{"compound": "otherwise H-covered Si(110)", "system": "band of the twist of SiH2 bonded to C and Si (mixed with the rock of CH3 bonded to Si; bend of SiH bonded to three Si; one mode per cell) at the reacting site after the step SiH3CH3(g) → SiH2CH3* + H* (at two bonded surface atoms (bare Si and bare Si)), 1.3 nm² cell", "method": "r2SCAN+rVV10", "remark": "not checked against measurements; the product may have lower forms", "infrared intensity per cell for polarization perpendicular to the surface [km/mol]": 1.0}
{"compound": "short-circuited TiN(111)/Hf0.5Zr0.5O2(001)/TiN(111) capacitor with a polar Pca2_1 film and N-terminated electrodes", "system": "8 cation planes thick, ordered alloy, rock-salt TiN strained to fit the film, abrupt single-domain model, polarization counted from cubic fluorite, with 1/2 O added and 1/2 H added for each outermost cation at its top interface, polarized away from the top interface, planes counted from the interface that the polarization points away from", "method": "r2SCAN+rVV10", "remark": "not checked against measurements; an electrode reconstructed", "local cation–anion polar displacement normal to the interface at cation plane 7 [angstrom]": 0.38}
{"compound": "atomic N adsorbed on Cu(100), with half a layer of Cl in fourfold hollows (c(2×2))", "system": "areal density of adsorbates: 0.99 nm⁻²", "method": "r2SCAN+rVV10", "remark": "not checked against measurements", "E_ads (negative for stable adsorption) [eV]": -2.95, "adsorption energy using one-half the total energy of free N2 as the zero [eV]": 1.84}
{"compound": "vacancy-compensated Er-doped Pca2₁ HfO2, Er on 6.25% of cation sites and vacancies on 1.56% of O sites", "system": "uniform cation-plane-crossing switching path through Pbcm (oxygen crosses), (111) film, ε_biax = +2%, one quasirandom Hf30Er2O63 cell", "method": "r2SCAN+rVV10", "remark": "this method missed its lab check; real films switch at far lower fields", "theoretical intrinsic coercivity from the steepest slope of the polarization-reversal path, forward [MV/cm]": 20.2, "homogeneous-switching coercive field from the path's steepest slope, backward [MV/cm]": 18.9}
{"compound": "α-quartz SiO2", "system": "S incorporated on the O sublattice complexed with Na at an interstitial site (S_O–Na_i), charge 0, spin 1/2, about C1 symmetry, nucleus: O with 2 Si at 1.59 to 1.69 Å, 1.69 Å from the atom with the most spin", "method": "r2SCAN on HSE06 geometries", "oxygen-17 quadrupole coupling constant (QCC) [MHz]": -4.83, "Voronoi spin population of the atom [electrons]": 0.091}
{"compound": "a-Ga-Zn-O (cation ratio Ga:Zn = 5:1)", "system": "Ga atom (bonded to 4 O at 1.82 to 1.86 Å) (the 3rd highest in coupling of 3 such), no defects, quench #3", "method": "r2SCAN with semicore states", "remark": "such values missed their lab check; a learned potential made the glass", "C_Q (e²qQ/h) of ⁷¹Ga [MHz]": -11.4}
{"compound": "splitting of surface-bound Si3H8 into adsorbed SiH3SiHSiH3 and one hydrogen adatom on the silicon-terminated (110) face of Mo3Si precovered with 8.9 chlorine atoms per square nanometer", "system": "slab area 1.35 × 10⁻¹⁴ cm² per cell", "method": "harmonic transition-state theory on rev-vdW-DF2", "remark": "this method missed its lab check on clean surfaces' barriers; the saddle has no imaginary mode on a rigid slab; the layer rearranges into a higher form than its reference, and a lower one may exist; the barrier may be too low, as DFT didn't follow the whole path; the saddle is mainly another motion than the bond's breaking", "log10(k_1/s⁻¹), forward step, T = 200 °C": -13.1, "log10(k_1/s⁻¹), forward step, T = 300 °C": -9.1, "log10(k_1/s⁻¹), forward step, T = 400 °C": -6.3, "log10 of the unblocked reaction probability per gas-surface encounter at 300 °C (no blocking by the layer)": -22.6}
{"compound": "Ru", "space_group": "P63/mmc", "system": "ordered alloy with Ti substituting for 1 of 16 Ru atoms, P-6m2 Ru15Ti cell, zero net charge, [0001] tensile loading, transverse and shear stresses relaxed", "method": "r²SCAN", "remark": "run without spin, though a magnetic state lies lower at the highest stress", "lateral strain ε_lat parallel to [2-1-10] at 15% axial extension [%]": -2.8}